| compound | case | method | remark | result |
|---|---|---|---|---|
| free-standing (101) slab of polar orthorhombic (Pca21) ZrO2 with 8 cation layers | bulk polarization along c, 1×2 supercell, F⁻ bound to the positive termination and F in place of O on the negative one, 1 of each per 74 Å² cell | r2SCAN+rVV10 | not checked against measurements | mean bond length of F bound to 1 cation (at the polarization's positive face) 1.92 Å; mean Bader charge of F bound to 1 cation (at the polarization's positive face) -0.71 e; average bond length of 2-fold coordinated O at the positive polar surface 1.99 Å; mean Bader partial charge on oxygen atoms bridging 2 cations at the face toward which the polarization points -1.23 e; average bond length of 3-fold coordinated O at the positive polar surface 2.13 Å; mean Bader partial charge on oxygen atoms bridging 3 cations at the face toward which the polarization points -1.31 e |
| a free-standing (-101) film of 8 cation layers cut from monoclinic (P21/c) Hf0.5Zr0.5O2 | Hf and Zr in alternate planes, with 1 × (O replaced by 2 F) on each face per 35 Å² cell | r2SCAN+rVV10 | not checked against measurements | mean F–cation distance for F atoms bonded to 1 cation at the surface 1.90 Å; average Bader charge q(F) at surface sites with 1 nearest-neighbour cation -0.68 e; ⟨dM–F⟩ for surface μ_2-F 2.17 Å; mean net Bader charge of surface F coordinated to 2 metal atoms -0.76 e; ⟨dM–O⟩ for surface μ_3-O 2.10 Å; mean net Bader charge of surface O coordinated to 3 metal atoms -1.30 e |
| free-standing (101) slab of tetragonal (P42/nmc) HfO2 with 5 cation layers | indices based on a 3.6 × 3.6 × 5.2 Å unit cell, F substituted for 4 O per 45 Å² on each face, 2 F per O removed | r2SCAN+rVV10 | not checked against measurements; it may have no barrier to the lower form; only metastable | mean F–cation distance for F atoms bonded to 1 cation at the surface 1.88 Å; average Bader charge q(F) at surface sites with 1 nearest-neighbour cation -0.65 e; ⟨dM–F⟩ for surface μ_2-F 2.12 Å; mean net Bader charge of surface F coordinated to 2 metal atoms -0.73 e; ⟨dM–F⟩ for surface μ_3-F 2.24 Å; mean net Bader charge of surface F coordinated to 3 metal atoms -0.78 e |